Simulation summary

We ran r2SCAN+rVV10//rev-vdW-DF2 on the decomposition of surface-bound CH3C(CH3)OH to surface-bound CH3C(CH2)OH and hydrogen adatom on Pt(111) (remark: not checked against measurements) and found that its reaction energy at infinite separation of the adsorbed species is -0.33 eV.
We ran optB88-vdW//rev-vdW-DF2 on the reaction Ta((CH3)3CN)(HN(CH3)2)(N(CH3)2)2(NH2)* → Ta((CH3)3CN)(N(CH3)2)2(NH2)* + HN(CH3)2* on N-terminated ε-TaN(10-11) (remark: this method puts whole depositions too far uphill) and found that its reaction energy at infinite separation of the adsorbed species is -2.17 eV.
When surface Br-transfer reaction Al(CH3CH(CH2)CH3)2* + ZrBr4* → Al(CH3CH(CH2)CH3)2Br* + ZrBr3* on ZrAl3(110) (D023 structure, Al-terminated) is calculated with rev-vdW-DF2 (remark: this method puts whole depositions too far uphill), the reaction energy at infinite separation of the adsorbed species is 0.47 eV.
When dissociation of adsorbed CHNH into HCN* and H* on Al-terminated NiAl(100) is calculated with optB88-vdW//rev-vdW-DF2 (remark: not checked against measurements), the reaction energy at infinite separation of the adsorbed species is 0.31 eV.
When the reaction SiH2Cl2* → SiHCl2* + H* on Si-terminated PtSi(011) (axes b < a < c) precovered with 3.8 CH3 per nm² (1.58 nm² cell) is calculated with optB88-vdW//rev-vdW-DF2 (remark: not checked against measurements), the reaction energy at infinite separation of the adsorbed species is -1.23 eV.
When the reaction Al-O + NH3 → Al-NH2 + H-O of one molecule with one Al-O bond in non-crystalline Al3O3N (at one 1.86 Å bond picked as typical, with the attacked Al bonded to 5 O and 1 N, and the leaving O to 3 Al at angles of 129° and 140° to the bond) is calculated with rev-vdW-DF2 on r2SCAN+rVV10 geometries (remark: the same calculation in r2SCAN+rVV10 missed its lab check on reaction energies; a learned potential made the glass; other bonds change too; the search is unsure in glasses with a metal; includes a lasting rearrangement of the glass), the Δ_rE relative to the infinitely separated molecule and glass, negative if exoergic is 2.58 eV.
When the reaction SiF3* → SiF2* + F* on Si-terminated ZrSi2(021) (axes c < a < b) is calculated with rev-vdW-DF2 (remark: not checked against measurements), the reaction energy at infinite separation of the adsorbed species is 0.05 eV.
When the reaction Al(CH3)2* + NiCl2* → Al(CH3)2Cl* + NiCl* on Al-terminated Ni2Al3(10-11) is calculated with RPBE//rev-vdW-DF2 (remark: this method puts whole depositions too far uphill), the reaction energy at infinite separation of the adsorbed species is -0.15 eV.
When the etch step (*Si)2(*SiH)SiF + HF(g) → (*Si)(*SiH)SiF2 + *SiH (HF breaking the Si-Si back bond; doped with P; P in place of a subsurface Si, two bonds from the site) on Si(100)-(2×1), with one H on each dimer atom (1.18 nm² cell) is calculated with rev-vdW-DF2//r2SCAN+rVV10 (remark: not checked against measurements; a state is metallic, and so sensitive to the k-mesh; for very heavy doping, and the dopant's effect is uncertain by about 0.1 eV), the product energy relative to the separated reactants is -0.56 eV.
We ran r2SCAN+rVV10//rev-vdW-DF2 on the bond-breaking step HCOOH* → COOH* + hydrogen adatom on rhodium (211) with a preadsorbed CO density of 9.4 nm⁻² (1.07 nm² cell) (remark: not checked against measurements; the layer rearranges into a higher form than its reference, and a lower one may exist; the slab's lower magnetic state isn't used) and found that its reaction energy at infinite separation of the adsorbed species is 0.01 eV.
We ran RPBE//rev-vdW-DF2 on the reaction Sc(Cp)* → Sc(cyclo[CCHCHCHCH])* + H* on Al/Sc-terminated Al3Sc(111) precovered with 6.9 Sc per nm² (1.16 nm² cell) (remark: this method puts whole depositions too far uphill; the program warned about an electronic state) and found that its reaction energy at infinite separation of the adsorbed species is -0.44 eV.
We ran optB88-vdW//rev-vdW-DF2 on the reaction SiH4* → SiH3* + H* on Mo(321) precovered with 7.2 Cl per nm² (1.11 nm² cell) (remark: not checked against measurements; an adsorbed state may be short-lived; it may split as it lands) and found that its reaction energy at infinite separation of the adsorbed species is -1.40 eV.
We ran PBE0-D3(BJ) on r2SCAN+rVV10 geometries on the reaction Zr-O + HCl → Zr-Cl + H-O of one molecule with one Zr-O bond in non-crystalline Zr2Al2O7 (at one 2.17 Å bond picked for a low transition state and for a low product, with the attacked Zr bonded to 7 O, and the leaving O to 1 Al and 2 Zr at angles of 99° and 138° to the bond) (remark: the same calculation in r2SCAN+rVV10 missed its lab check on reaction energies; a learned potential made the glass; other bonds change too; the search is unsure in glasses with a metal; the molecule falls apart with no barrier; the attacked bond doesn't fully break) and found that its Δ_rE relative to the infinitely separated molecule and glass, negative if exoergic is -0.53 eV.
We ran rev-vdW-DF2 on the elementary step CH3C(O)2CHC(C)O* + * → CH3C(O)O* + CHC(C)O* on Ir(100) (remark: not checked against measurements) and found that its reaction energy at infinite separation of the adsorbed species is -0.70 eV.
When HCOOH(ads) → CHOH(ads) + O(ads) on Ru(10-15) at an O precoverage of 8.9 nm⁻² (1.35 nm² cell) is calculated with RPBE//rev-vdW-DF2 (remark: not checked against measurements; the layer rearranges into a higher form than its reference, and a lower one may exist; the search may have missed a lower arrangement of the layer), the reaction energy at infinite separation of the adsorbed species is 1.21 eV.
When the reaction HfCpCl3* → Hf(cyclo[CCHCHCHCH])Cl3* + H* on Hf/N-terminated HfN(100) is calculated with r2SCAN+rVV10//rev-vdW-DF2 (remark: this method puts whole depositions too far uphill), the reaction energy at infinite separation of the adsorbed species is -0.95 eV.
We ran optB88-vdW//rev-vdW-DF2 on the surface reaction SiH4(ads) → SiH3(ads) + H(ads) on Ni/Si-terminated NiSi(111) initially covered with 6.9 Cl adatoms per nm² (1.16 nm² cell) (remark: not checked against measurements; the layer rearranges into a higher form than its reference, and a lower one may exist) and found that its reaction energy at infinite separation of the adsorbed species is -0.06 eV.
When the reaction Ru(CH3C(CH)C(CH2)CH3)* → Ru* + CH3C(CH)C(CH2)CH3* on Al/Ru-terminated RuAl(110) is calculated with optB88-vdW//rev-vdW-DF2 (remark: this method puts whole depositions too far uphill), the reaction energy at infinite separation of the adsorbed species is 0.33 eV.
We ran optB88-vdW//rev-vdW-DF2 on the reaction Al(CH3CH(CH2)CH3)2(hfac)* → Al(CH3CH(CH2)CH3)(hfac)* + CH3CH(CH2)CH3* on Al/Cu-terminated θ-CuAl2(101) (hfac: hexafluoroacetylacetonate) (remark: this method puts whole depositions too far uphill; the surface itself rearranges) and found that its reaction energy at infinite separation of the adsorbed species is -0.49 eV.
We ran RPBE//r2SCAN+rVV10 on the etch step (*O)2Si(OH)2 + HCl(g) + H2O(g) → (*O)2SiCl(OH) + H2O(g) + H2O(g) (HCl replacing OH, with H2O as the proton's relay) on α-quartz SiO2(0001) with a geminal silanol density of 9.7 × 10^14 OH/cm² (1.44 nm² cell) (remark: not checked against measurements) and found that its reaction energy at infinite separation of both reactants and products is 0.48 eV, its reaction energy from the separated reactants to the adsorbed products, before desorption is 0.38 eV and its E_des of both gaseous products is 0.10 eV.
We ran r2SCAN+rVV10 on the reaction O-H* + AlMe3 → O-AlMe2* + CH4 (first ligand exchange) on GaN(0001), with OH on three in four of the top Ga atoms and H2O on the rest (1.05 nm² cell) (remark: not checked against measurements; the polar slab has an unscreened field) and found that its E_rxn (separated products vs. separated reactants) is -2.88 eV, its ΔE_rxn from the separated reactants to the separated products, at the most favourable site found is -3.00 eV, its reaction energy from separated reactants to adsorbed products, before desorption is -3.07 eV and its desorption energy of the volatile product is 0.19 eV.
We ran r2SCAN+rVV10 on the etch step CCl4(g) → CCl (on 4 Ni) + 3 Cl (each on 4 Ni) (CCl4 breaking its C-Cl bond) on bare nickel (100) facet (0.96 nm² cell) (remark: not checked against measurements) and found that its reaction energy relative to the separated reactants is -9.01 eV.
We ran rev-vdW-DF2 on Ni(CO)2(ads) → Ni(CO)(ads) + CO(ads) on NiSi2(111) (Si termination, Ni precoverage 15.6 nm⁻²) (1.15 nm² cell) (remark: this method puts whole depositions too far uphill) and found that its reaction energy at infinite separation of the adsorbed species is 0.20 eV.
When the reaction SiH4* → SiH3* + H* on Ru/Si-terminated CsCl-type RuSi(110) precovered with 8.2 Cl per nm² (0.97 nm² cell) is calculated with rev-vdW-DF2 (remark: not checked against measurements; the surface itself rearranges; the layer rearranges into a lower form than its reference; the layer has a lower arrangement that the search missed; the search may have missed a lower arrangement of the layer), the reaction energy at infinite separation of the adsorbed species is 0.11 eV.
We ran RPBE//r2SCAN+rVV10 on the ligand transfer F* + TiCl4 → Cl* + TiFCl3, which hands Cl to a top In atom (originally bonded to 6 F; already with 2 Cl in place of as many F) on (01-12) facet of InF3 (1.17 nm² cell) (remark: not checked against measurements; the ligand ends on another atom) and found that its reaction energy at infinite separation of both reactants and products is -0.08 eV.
When the reaction SiHCl3* → SiHCl2* + Cl* on Co/Si-terminated CoSi(100) precovered with 3.2 Me-amd per nm² (1.56 nm² cell, Me-amd: N,N'-dimethylacetamidinate) is calculated with RPBE//rev-vdW-DF2 (remark: not checked against measurements; the layer rearranges into a lower form than its reference; the layer has a lower arrangement that the search missed), the reaction energy at infinite separation of the adsorbed species is 1.10 eV.
When COH* → OH* + C* on Si/Ti-terminated Ti5Si3(0001) is calculated with rev-vdW-DF2 (remark: not checked against measurements; the program warned about an electronic state; an adsorbed atom has sunk below the surface), the reaction energy at infinite separation of the adsorbed species is -4.66 eV.
We ran PBE0-D3(BJ) on r2SCAN+rVV10 geometries on the reaction Mg-O + HF → Mg-F + H-O of one molecule with one Mg-O bond in non-crystalline MgAl2O4 (at one 1.96 Å bond picked for a low transition state, with the attacked Mg bonded to 5 O, and the leaving O to 2 Al and 1 Mg at angles of 109° and 133° to the bond) (remark: the same calculation in r2SCAN+rVV10 missed its lab check on reaction energies; a learned potential made the glass; other bonds change too; the search is unsure in glasses with a metal; the attacked bond doesn't fully break) and found that its Δ_rE relative to the infinitely separated molecule and glass, negative if exoergic is -0.63 eV.
We ran r2SCAN+rVV10 on the etch step (*N)2Si(OH)2 + H2O(g) → (*N)Si(OH)3 + *NH (H2O breaking the Si-N back bond; once the site has reacted with 1 H2O; the site also has a dative bond to *NH2) on β-Si3N4(0001) with OH and NH coverages of 6.0 and 6.0 nm⁻² (1.50 nm² cell) (remark: not checked against measurements; includes the relief of any strain from the step before; other bonds change too; the surface is metastable, as it has a lower form) and found that its product energy relative to the separated reactants is -1.75 eV.
When the etch step HBr(g) → Br (held as an anion, near the surface but with no covalent bond to it) + H (on 1 O) (HBr splitting its H-Br bond, starting over In and O) on hydroxylated bixbyite-type In2O3(111), 3.4 bridging OH/nm² (1.78 nm² cell) is calculated with r2SCAN+rVV10 (remark: not checked against measurements), the product energy relative to the separated reactants is -1.90 eV and the ΔE_min of the same dissociation, separated reactants → lowest product found, any bonding is -2.16 eV.
When Si3H8(ads) → SiH3SiHSiH3(ads) + H(ads) on Mo3Si(110) (Si termination, Cl precoverage 8.9 nm⁻²) (1.35 nm² cell) is calculated with optB88-vdW//rev-vdW-DF2 (remark: not checked against measurements; the layer rearranges into a higher form than its reference, and a lower one may exist), the reaction energy at infinite separation of the adsorbed species is 0.74 eV.
We ran optB88-vdW//rev-vdW-DF2 on the reaction Mo((CH3)3CN)(N(CH3)2)* → Mo((CH3)3CN)* + N(CH3)2* on Mo/Si-terminated tetragonal MoSi2(110) (remark: this method puts whole depositions too far uphill) and found that its reaction energy at infinite separation of the adsorbed species is 1.20 eV.